We ran WC on the neutral H interstitial in SrGa6 in P4/mmm, No. 123 (Sr-rich environment, 28 atoms per supercell) (remark: doubtful: it includes the strain energy of another functional's geometry) and found that its defect formation energy is 1.28 eV.

When a neutral Te vacancy (next to 4 Zn) in CdHg3Zn4Te8 in Pmm2, No. 25 (32-atom simulation cell, with respect to the elemental phases) is calculated with DFT (LDA) (remark: doubtful: it includes the strain energy of another functional's geometry), the defect formation energy is 3.47 eV.

We ran r²SCAN+rVV10 on the neutral N interstitial in Ca3AsP2 in P-62m, No. 189 (36-atom simulation cell, with respect to the elemental phases) and found that its defect formation energy is 0.25 eV.

When a neutral Hf vacancy (6-fold site) in Hf3GeN2 in P6_3/mmc, No. 194 (48-atom simulation cell, with respect to the elemental phases) is calculated with MACE-MPA-0 (machine-learned potential), the defect formation energy is 2.61 eV.

When a neutral Sr vacancy in SrLa2InN in P4/mmm, No. 123 (30-atom simulation cell, with respect to the elemental phases) is calculated with DFT (r2SCAN), the defect formation energy is 1.93 eV.

We ran SG4 on the neutral Cu interstitial in CaAgF3 in R3c, No. 161 (30-atom simulation cell, with respect to the elemental phases) (remark: doubtful: it includes the strain energy of another functional's geometry) and found that its defect formation energy is 2.51 eV.

We ran DFT (r2SCAN) on a neutral Ga vacancy (site 2 of 3) in Ca2Zn3Ga4Sn in P-4m2, No. 115 (30-atom simulation cell, with respect to the elemental phases) and found that its defect formation energy is 1.29 eV.

When a neutral P vacancy (site 1 of 5) in In5GaP5As in Pmm2 (24-atom cell, from the pure elements) is calculated with BLYP (remark: doubtful: it includes the strain energy of another functional's geometry), the defect formation energy is 1.62 eV.

When a neutral Al vacancy in W5AlN6 in P3m1, No. 156 (48-atom simulation cell, with respect to the elemental phases) is calculated with hybrid DFT (HSE06) (remark: doubtful: it includes the strain energy of another functional's geometry), the defect formation energy is 4.78 eV.

When a neutral Mo vacancy (site 2 of 3) in Nb6Mo5Al in C2/m, No. 12 (24-atom simulation cell, with respect to the elemental phases) is calculated with DFT-PBEsol, the defect formation energy is 3.02 eV.

When a neutral O vacancy (site 2 of 3) in BaSn2O3 in Pca2_1, No. 29 (24-atom simulation cell, with respect to the elemental phases) is calculated with MACE-MPA-0 (machine-learned potential), the defect formation energy is 4.04 eV.

When neutral interstitial Mn in FrMnBr3 in P6_3/mmc, No. 194 (30-atom simulation cell, with respect to the elemental phases) is calculated with DFT-PBEsol (remark: not the ground state), the defect formation energy is 3.31 eV.

We ran DFT (r2SCAN) on a neutral Li vacancy in K3LiIrO4 in C2/c, No. 15 (36-atom simulation cell, with respect to the elemental phases) and found that its defect formation energy is 3.32 eV.

When neutral Co on the Rh site (next to 2 Co and 10 Rh) in Rh7Co in Fm-3m, No. 225 (Rh-rich environment, 32 atoms per supercell) is calculated with hybrid DFT (HSE06) (remark: not the ground state; doubtful: it includes the strain energy of another functional's geometry), the defect formation energy is 0.65 eV.

When a neutral Ca vacancy (20-fold site) in Ca3Cu7Ga2 in C2/m, No. 12 (36-atom simulation cell, with respect to the elemental phases) is calculated with DFT-PBEsol, the defect formation energy is 1.67 eV.

We ran hybrid DFT (HSE06) on a neutral Zn vacancy in Cu2ZnSiSe2Te2 in Fmm2, No. 42 (32-atom simulation cell, with respect to the elemental phases) (remark: doubtful: it includes the strain energy of another functional's geometry) and found that its defect formation energy is 1.92 eV.

We ran DFT-PBEsol on neutral Al on the In site (site 2 of 6) in In3AlNP3 in Cm, No. 8 (48-atom simulation cell, with respect to the elemental phases) and found that its defect formation energy is -0.98 eV.

When a neutral In vacancy (site 2 of 2) in Y3Sc3In2N8 in Pm, No. 6 (32-atom simulation cell, with respect to the elemental phases) is calculated with DFT-PBEsol (remark: doubtful), the defect formation energy is 5.20 eV.

We ran DFT-PBEsol on a neutral Ge vacancy in Sr5Ge2Sb in Fmmm (32-atom cell, from the pure elements) and found that its defect formation energy is 2.37 eV.

We ran DFT-PBEsol on neutral Hg on the Se site in Na2HgSe2 in I4/mmm, No. 139 (25-atom simulation cell, with respect to the elemental phases) and found that its defect formation energy is 1.46 eV.

We ran PBEsol+D3(BJ) on a neutral As vacancy (site 5 of 6) in GaAlAs2 in P3m1, No. 156 (48-atom simulation cell, with respect to the elemental phases) (remark: doubtful: it includes the strain energy of another functional's geometry) and found that its defect formation energy is 3.89 eV.

When a neutral C vacancy (next to 6 Ti) in Ti2MoC2Si in P63mc (48-atom cell, from the pure elements) is calculated with r²SCAN+D3(BJ), the defect formation energy is 2.30 eV.

We ran r²SCAN+SOC on a neutral C vacancy (site 2 of 3) in Ge7Si2C3 in Cm, No. 8 (36-atom simulation cell, with respect to the elemental phases) (remark: doubtful: it includes the strain energy of another functional's geometry) and found that its defect formation energy is 1.03 eV.

We ran DFT (r2SCAN) on neutral In on the Al site (site 4 of 4) in InAl4P4Sb in R3m, No. 160 (40-atom simulation cell, with respect to the elemental phases) and found that its defect formation energy is 0.61 eV.

We ran DFT-PBEsol on a neutral Rb vacancy in Rb2OsF2Cl4 in C2/m (36-atom cell, from the pure elements) and found that its defect formation energy is 3.45 eV.

We ran DFT (r2SCAN) on neutral Mo on the Al site (site 3 of 5) in Nb2MoAl9 in C2/m, No. 12 (36-atom simulation cell, with respect to the elemental phases) and found that its defect formation energy is 2.07 eV.

When neutral Sn on the Ir site in Sc3Ir2NiSn3 in P31m, No. 157 (27-atom simulation cell, with respect to the elemental phases) is calculated with AM05 (remark: doubtful: it includes the strain energy of another functional's geometry), the defect formation energy is 1.40 eV.

We ran hybrid DFT (HSE06) on a neutral Pd vacancy in Mg10LaPd2 in P-1, No. 2 (26-atom simulation cell, with respect to the elemental phases) (remark: doubtful: it includes the strain energy of another functional's geometry) and found that its defect formation energy is 2.72 eV.

When a neutral Ta vacancy (next to 3 Mo and 11 Ta) in Ta7Mo in R-3m (32-atom cell, Mo-rich) is calculated with DFT-PBEsol, the defect formation energy is 3.89 eV.

We ran r²SCAN+SOC on the neutral H interstitial in Zr3TiN4 in Cmmm, No. 65 (32-atom simulation cell, with respect to the elemental phases) and found that its defect formation energy is 1.42 eV.

When a neutral Cs vacancy in Cs2BaSn2Te4 in C2/m, No. 12 (27-atom simulation cell, with respect to the elemental phases) is calculated with AM05 (remark: doubtful: it includes the strain energy of another functional's geometry), the defect formation energy is 2.75 eV.

We ran DFT (r2SCAN) on a neutral Cr-on-V antisite (8-fold site) in V4W3Cr in P4/mmm (32-atom cell, from the pure elements) and found that its defect formation energy is 0.28 eV.